Simulation summary

ScRh6SiP3 [P-6]
functional: phonons alone in PBEsol, at 300 K
electron MFP at 300 K: 2.5 nm